DFT results

crystal; case; method; remark; result
amorphous mixed oxide of indium, gallium and zinc in the atomic proportions 2:1:1; "O atom (bonded to 2 In and 2 Ga; 3.56 Å from the defect) at interstitial H (charge +1; as a hydroxyl; nearest metals In at 2.6 Å, In at 2.8 Å, Ga at 2.8 Å, In at 2.9 Å and Ga at 3.1 Å)"; r2SCAN meta-GGA; "not checked against measurements; a learned potential made the glass; without the cell's charged background, about 0.2 eV higher per unit of positive charge; with the core hole its sign may differ"; "initial-state contribution to the O 1s binding energy shift from the average over O atoms in the defect-free film 0.59 eV; initial-state chemical shift of the O 1s XPS binding energy from the same atom's defect-free value 0.27 eV"
a-In-Zn-O (cation ratio In:Zn = 2:1); "O atom (neighbours In at 2.11 Å (which has 4 O), In at 2.16 Å (6 O), In at 2.17 Å (5 O), In at 2.33 Å (6 O); 2.71 Å from the defect) at interstitial H (charge -1; as H on metal; nearest metals In at 1.8 Å, In at 2.1 Å, In at 2.7 Å, Zn at 3.1 Å and Zn at 3.4 Å)"; r2SCAN meta-GGA; "not checked against measurements; a learned potential made the glass; usually not the lowest form at this charge; without the cell's charged background, about 0.2 eV higher per unit of positive charge; with the core hole its sign may differ"; "initial-state contribution to the O 1s binding energy shift from the average over O atoms in the defect-free film 0.16 eV; initial-state chemical shift of the O 1s XPS binding energy from the same atom's defect-free value -0.32 eV"
melt-quenched amorphous InGaZnO4 (quench rate 270 K/ps); "O atom (bonded to 1 In and 2 Ga; 2.62 Å from the defect) at interstitial H (charge -1; as H on metal; nearest metals Ga at 1.6 Å, Zn at 2.5 Å, Zn at 2.8 Å, Ga at 3.1 Å and Ga at 3.2 Å)"; r2SCAN meta-GGA; "not checked against measurements; a learned potential made the glass; usually not the lowest form at this charge; without the cell's charged background, about 0.2 eV higher per unit of positive charge; with the core hole its sign may differ"; "initial-state contribution to the O 1s binding energy shift from the average over O atoms in the defect-free film -0.25 eV; initial-state chemical shift of the O 1s XPS binding energy from the same atom's defect-free value -0.23 eV"
amorphous mixed oxide of indium, gallium and zinc in the atomic proportions 4:2:3; "O atom (bonded to 2 In and 1 Ga; to 3 In and 1 Ga without the defect; 2.34 Å from the defect) at an O vacancy (charge +2; the missing O was bonded to 2 In, 1 Ga and 1 Zn; nearest metals Ga at 2.1 Å, In at 2.4 Å, In at 2.5 Å, Zn at 2.7 Å and In at 3.0 Å)"; r2SCAN meta-GGA; "not checked against measurements; a learned potential made the glass; without the cell's charged background, about 0.2 eV higher per unit of positive charge; with the core hole its sign may differ"; "initial-state contribution to the O 1s binding energy shift from the average over O atoms in the defect-free film 1.06 eV; initial-state chemical shift of the O 1s XPS binding energy from the same atom's defect-free value 0.75 eV"
amorphous mixed oxide of indium, gallium and zinc in the atomic proportions 2:1:2; "O atom (of a hydroxyl; neighbours Ga at 2.00 Å (which has 5 O), In at 2.22 Å (6 O), In at 2.26 Å (5 O); H at 0.983 Å; 0.98 Å from the defect) at interstitial H (charge -1; as a hydroxyl; nearest metals Ga at 2.3 Å, In at 2.4 Å, Zn at 2.7 Å, In at 2.7 Å and Zn at 2.8 Å)"; r2SCAN meta-GGA; "not checked against measurements; a learned potential made the glass; it may ionize in a larger cell; metals trap two of the electrons, and in HSE06 such forms are almost never as stable as charge +1; without the cell's charged background, about 0.2 eV higher per unit of positive charge; with the core hole its sign may differ"; "initial-state contribution to the O 1s binding energy shift from the average over O atoms in the defect-free film 1.08 eV; initial-state chemical shift of the O 1s XPS binding energy from the same atom's defect-free value 1.53 eV"
amorphous Ga-Zn oxide (Ga:Zn = 1:5); "O atom (bonded to 4 Zn; 3.94 Å from the defect) at an O vacancy (charge 0; the missing O was bonded to 4 Zn; nearest metals Zn at 1.5 Å, Zn at 1.7 Å, Zn at 2.0 Å, Zn at 2.1 Å and Zn at 2.8 Å)"; r2SCAN meta-GGA; "not checked against measurements; a learned potential made the glass; with the core hole its sign may differ"; "initial-state contribution to the O 1s binding energy shift from the average over O atoms in the defect-free film -0.12 eV; initial-state chemical shift of the O 1s XPS binding energy from the same atom's defect-free value 0.01 eV"
amorphous mixed oxide of indium, gallium and zinc in the atomic proportions 3:1:2; "O atom (neighbours Ga at 1.82 Å (which has 4 O), Zn at 1.92 Å (4 O), Zn at 1.94 Å (3 O); 3.19 Å from the defect) at interstitial H (charge -1; as H on metal; nearest metals Zn at 1.6 Å, In at 2.1 Å, Zn at 2.6 Å, Zn at 2.7 Å and Zn at 3.1 Å)"; r2SCAN meta-GGA; "not checked against measurements; a learned potential made the glass; usually not the lowest form at this charge; without the cell's charged background, about 0.2 eV higher per unit of positive charge; with the core hole its sign may differ"; "initial-state contribution to the O 1s binding energy shift from the average over O atoms in the defect-free film -0.12 eV; initial-state chemical shift of the O 1s XPS binding energy from the same atom's defect-free value -0.73 eV"
amorphous mixed oxide of indium, gallium and zinc in the atomic proportions 10:1:1; "O atom (bonded to 4 In; 2.90 Å from the defect) at interstitial H (charge -1; as a hydroxyl; nearest metals In at 2.5 Å, In at 2.8 Å, In at 2.8 Å, Ga at 2.8 Å and Zn at 2.9 Å)"; r2SCAN meta-GGA; "not checked against measurements; a learned potential made the glass; it may ionize in a larger cell; metals trap two of the electrons, and in HSE06 such forms are almost never as stable as charge +1; includes a lasting rearrangement of the glass; without the cell's charged background, about 0.2 eV higher per unit of positive charge; with the core hole its sign may differ"; "initial-state contribution to the O 1s binding energy shift from the average over O atoms in the defect-free film -0.28 eV; initial-state chemical shift of the O 1s XPS binding energy from the same atom's defect-free value -0.27 eV"
amorphous In-Zn oxide (In:Zn = 1:1); "O atom (bonded to 3 In and 1 Zn; 3.63 Å from the defect) at interstitial H (charge -1; as H on metal; nearest metals Zn at 1.8 Å, In at 1.9 Å, Zn at 2.0 Å, Zn at 3.0 Å and In at 3.1 Å)"; r2SCAN meta-GGA; "not checked against measurements; a learned potential made the glass; it may ionize in a larger cell; usually not the lowest form at this charge; without the cell's charged background, about 0.2 eV higher per unit of positive charge; with the core hole its sign may differ"; "initial-state contribution to the O 1s binding energy shift from the average over O atoms in the defect-free film -0.49 eV; initial-state chemical shift of the O 1s XPS binding energy from the same atom's defect-free value -0.04 eV"
amorphous In-Ga-Zn oxide (In:Ga:Zn = 1:1:2); "O atom (bonded to 1 In, 1 Ga and 1 Zn; 2.53 Å from the defect) at an O vacancy (charge +2; the missing O was bonded to 1 In, 1 Ga and 2 Zn; nearest metals Zn at 2.4 Å, Zn at 2.4 Å, Ga at 2.6 Å, Zn at 3.3 Å and Ga at 3.4 Å)"; r2SCAN meta-GGA; "not checked against measurements; a learned potential made the glass; includes a lasting rearrangement of the glass; without the cell's charged background, about 0.2 eV higher per unit of positive charge; with the core hole its sign may differ"; "initial-state contribution to the O 1s binding energy shift from the average over O atoms in the defect-free film -0.42 eV; initial-state chemical shift of the O 1s XPS binding energy from the same atom's defect-free value -0.78 eV"
am-Ga2O3; "O atom (bonded to 3 Ga; 3.96 Å from the defect) (the higher in shift of 2 such) at an O vacancy (charge +2; the missing O was bonded to 3 Ga; nearest metals Ga at 1.7 Å, Ga at 2.0 Å, Ga at 2.0 Å, Ga at 3.0 Å and Ga at 3.5 Å)"; r2SCAN meta-GGA; "not checked against measurements; a learned potential made the glass; includes a lasting rearrangement of the glass; without the cell's charged background, about 0.2 eV higher per unit of positive charge; with the core hole its sign may differ"; "initial-state contribution to the O 1s binding energy shift from the average over O atoms in the defect-free film 0.19 eV; initial-state chemical shift of the O 1s XPS binding energy from the same atom's defect-free value 0.04 eV"
a-Ga-Zn-O (cation ratio Ga:Zn = 1:1); "O atom (bonded to 2 Ga and 1 Zn; 2.84 Å from the defect) at an O vacancy holding one H (charge -1; as H on metal; the missing O was bonded to 3 Ga; nearest metals Ga at 1.8 Å, Ga at 1.9 Å, Ga at 2.3 Å, Zn at 3.1 Å and Zn at 3.2 Å)"; r2SCAN meta-GGA; "not checked against measurements; a learned potential made the glass; metals trap two of the electrons, and in HSE06 such forms are almost never as stable as charge +1; without the cell's charged background, about 0.2 eV higher per unit of positive charge; with the core hole its sign may differ"; "initial-state contribution to the O 1s binding energy shift from the average over O atoms in the defect-free film 0.26 eV; initial-state chemical shift of the O 1s XPS binding energy from the same atom's defect-free value -0.02 eV"
amorphous mixed oxide of indium, gallium and zinc in the atomic proportions 2:2:1; "O atom (bonded to 1 In and 2 Ga; 3.29 Å from the defect) at interstitial H (charge +1; as a hydroxyl; nearest metals In at 2.6 Å, Ga at 2.6 Å, In at 2.7 Å, Ga at 2.7 Å and Ga at 3.0 Å)"; r2SCAN meta-GGA; "not checked against measurements; a learned potential made the glass; without the cell's charged background, about 0.2 eV higher per unit of positive charge; with the core hole its sign may differ"; "initial-state contribution to the O 1s binding energy shift from the average over O atoms in the defect-free film 0.62 eV; initial-state chemical shift of the O 1s XPS binding energy from the same atom's defect-free value 0.09 eV"
amorphous mixed oxide of indium, gallium and zinc in the atomic proportions 3:1:1; "O atom (bonded to 1 In, 1 Ga and 2 Zn; 3.54 Å from the defect) at interstitial H (charge -1; as a hydroxyl; nearest metals Ga at 2.5 Å, In at 2.7 Å, In at 3.0 Å, In at 3.0 Å and In at 3.3 Å)"; r2SCAN meta-GGA; "not checked against measurements; a learned potential made the glass; it may ionize in a larger cell; metals trap two of the electrons, and in HSE06 such forms are almost never as stable as charge +1; includes a lasting rearrangement of the glass; without the cell's charged background, about 0.2 eV higher per unit of positive charge; with the core hole its sign may differ"; "initial-state contribution to the O 1s binding energy shift from the average over O atoms in the defect-free film 0.54 eV; initial-state chemical shift of the O 1s XPS binding energy from the same atom's defect-free value 0.07 eV"
amorphous mixed oxide of indium, gallium and zinc in the atomic proportions 1:3:2; "O atom (bonded to 2 Ga and 2 Zn; 3.55 Å from the defect) at an O vacancy holding one H (charge -1; as H on metal; the missing O was bonded to 2 In and 1 Ga; nearest metals Ga at 1.8 Å, In at 1.8 Å, In at 2.0 Å, Ga at 3.2 Å and Ga at 3.2 Å)"; r2SCAN meta-GGA; "not checked against measurements; a learned potential made the glass; it may ionize in a larger cell; metals trap two of the electrons, and in HSE06 such forms are almost never as stable as charge +1; without the cell's charged background, about 0.2 eV higher per unit of positive charge; with the core hole its sign may differ"; "initial-state contribution to the O 1s binding energy shift from the average over O atoms in the defect-free film 0.52 eV; initial-state chemical shift of the O 1s XPS binding energy from the same atom's defect-free value -0.16 eV"
amorphous In-Zn oxide (In:Zn = 1:3); "O atom (bonded to 1 In and 3 Zn; 3.10 Å from the defect) at an O vacancy (charge 0; the missing O was bonded to 1 In and 3 Zn; nearest metals In at 1.7 Å, Zn at 1.8 Å, Zn at 1.9 Å, Zn at 2.3 Å and Zn at 3.4 Å)"; r2SCAN meta-GGA; "not checked against measurements; a learned potential made the glass; with the core hole its sign may differ"; "initial-state contribution to the O 1s binding energy shift from the average over O atoms in the defect-free film -0.11 eV; initial-state chemical shift of the O 1s XPS binding energy from the same atom's defect-free value -0.06 eV"
amorphous mixed oxide of indium, gallium and zinc in the atomic proportions 5:1:3; "O vacancy holding one H (charge -1; with two electrons trapped on metals)"; r2SCAN meta-GGA; "not checked against measurements; a learned potential made the glass; without the cell's charged background, about 0.2 eV higher per unit of positive charge; with the core hole its sign may differ; most sites may ionize in a larger cell; most sites are probably less stable than at charge +1"; "initial-state O 1s ⟨E_B(with defect) − E_B(without defect)⟩ over the same O atoms within 4 Å of the defect (average of 6 sites) -0.12 eV; initial-state O 1s binding energy shift (averaged over O atoms within 4 Å of the defect, relative to the same atoms in the defect-free structure, minimum of 6 sites) -0.18 eV; initial-state O 1s core-electron binding energy shift (ΔCEBE) from the same atoms in the defect-free host, averaged over O within 4 Å of the defect, maximum of 6 sites sampled -0.05 eV"
amorphous mixed oxide of indium, gallium and zinc in the atomic proportions 1:4:1; "O atom (bonded to 1 In, 1 Ga and 2 Zn; 2.62 Å from the defect) at interstitial H (charge -1; as H on metal; nearest metals Ga at 1.6 Å, Zn at 2.5 Å, Ga at 2.7 Å, In at 2.9 Å and In at 3.3 Å)"; r2SCAN meta-GGA; "not checked against measurements; a learned potential made the glass; usually not the lowest form at this charge; without the cell's charged background, about 0.2 eV higher per unit of positive charge; with the core hole its sign may differ"; "initial-state contribution to the O 1s binding energy shift from the average over O atoms in the defect-free film 0.14 eV; initial-state chemical shift of the O 1s XPS binding energy from the same atom's defect-free value 0.06 eV"
amorphous mixed oxide of indium, gallium and zinc in the atomic proportions 2:3:1; "O atom (bonded to 1 In and 2 Ga; 2.71 Å from the defect) at an O vacancy holding one H (charge +1; as H on metal; the missing O was bonded to 2 In and 1 Ga; nearest metals Ga at 1.7 Å, In at 2.1 Å, In at 3.3 Å, In at 3.5 Å and Ga at 3.6 Å)"; r2SCAN meta-GGA; "not checked against measurements; a learned potential made the glass; without the cell's charged background, about 0.2 eV higher per unit of positive charge; with the core hole its sign may differ"; "initial-state contribution to the O 1s binding energy shift from the average over O atoms in the defect-free film 0.25 eV; initial-state chemical shift of the O 1s XPS binding energy from the same atom's defect-free value 0.09 eV"
amorphous In2O3; "O atom (bonded to 4 In; 2.92 Å from the defect) at an O vacancy holding one H (charge +1; as H on metal; the missing O was bonded to 3 In; nearest metals In at 1.9 Å, In at 2.0 Å, In at 2.9 Å, In at 3.6 Å and In at 3.7 Å)"; r2SCAN meta-GGA; "not checked against measurements; a learned potential made the glass; without the cell's charged background, about 0.2 eV higher per unit of positive charge; with the core hole its sign may differ"; "initial-state contribution to the O 1s binding energy shift from the average over O atoms in the defect-free film 0.04 eV; initial-state chemical shift of the O 1s XPS binding energy from the same atom's defect-free value 0.08 eV"
amorphous In-Ga-Zn oxide (In:Ga:Zn = 1:2:1); "O atom (bonded to 3 Ga; to 2 Ga and 1 Zn without the defect; 3.73 Å from the defect) at an O vacancy holding one H (charge +1; as H on metal; the missing O was bonded to 3 Ga; nearest metals Ga at 1.9 Å, Ga at 2.3 Å, Ga at 2.3 Å, Zn at 2.5 Å and Ga at 3.4 Å)"; r2SCAN meta-GGA; "not checked against measurements; a learned potential made the glass; without the cell's charged background, about 0.2 eV higher per unit of positive charge; with the core hole its sign may differ"; "initial-state contribution to the O 1s binding energy shift from the average over O atoms in the defect-free film -0.35 eV; initial-state chemical shift of the O 1s XPS binding energy from the same atom's defect-free value 0.21 eV"
a-In-Ga-O (cation ratio In:Ga = 1:2); "O atom (bonded to 1 In and 2 Ga; 2.81 Å from the defect) at interstitial H (charge -1; as a hydroxyl; nearest metals Ga at 2.4 Å, In at 2.5 Å, In at 2.8 Å, Ga at 2.9 Å and Ga at 3.0 Å)"; r2SCAN meta-GGA; "not checked against measurements; a learned potential made the glass; it may ionize in a larger cell; metals trap two of the electrons, and in HSE06 such forms are almost never as stable as charge +1; without the cell's charged background, about 0.2 eV higher per unit of positive charge; with the core hole its sign may differ"; "initial-state contribution to the O 1s binding energy shift from the average over O atoms in the defect-free film 0.44 eV; initial-state chemical shift of the O 1s XPS binding energy from the same atom's defect-free value 0.06 eV"
a-In-Ga-O (cation ratio In:Ga = 3:1); "O atom (bonded to 4 In; 2.66 Å from the defect) at an O vacancy holding one H (charge +1; as H on metal; the missing O was bonded to 3 In; nearest metals In at 2.0 Å, In at 2.1 Å, In at 2.2 Å, In at 3.7 Å and In at 3.7 Å)"; r2SCAN meta-GGA; "not checked against measurements; a learned potential made the glass; without the cell's charged background, about 0.2 eV higher per unit of positive charge; with the core hole its sign may differ"; "initial-state contribution to the O 1s binding energy shift from the average over O atoms in the defect-free film 0.57 eV; initial-state chemical shift of the O 1s XPS binding energy from the same atom's defect-free value 0.36 eV"
a-In-Zn-O (cation ratio In:Zn = 1:2); "O atom (bonded to 3 In and 1 Zn; 3.60 Å from the defect) at an O vacancy (charge +2; the missing O was bonded to 4 In; nearest metals In at 2.4 Å, In at 2.4 Å, In at 2.5 Å, In at 2.7 Å and Zn at 3.0 Å)"; r2SCAN meta-GGA; "not checked against measurements; a learned potential made the glass; the structure isn't a minimum in HSE06; without the cell's charged background, about 0.2 eV higher per unit of positive charge; with the core hole its sign may differ"; "initial-state contribution to the O 1s binding energy shift from the average over O atoms in the defect-free film 0.12 eV; initial-state chemical shift of the O 1s XPS binding energy from the same atom's defect-free value -0.16 eV"